Be2Cd3S3Te2 (space group R3m) | DFT (r2SCAN) | electron band mass 0.18 m₀
K3Ca2F7 (space group I4/mmm) | DFT (PBEsol) | electron band mass 0.57 m₀
InAl2NP2 (space group I-4m2) | DFT (PBEsol) | electron band mass 0.08 m₀
RbKPtH2 (space group R3m) | DFT (PBEsol) | electron band mass 0.68 m₀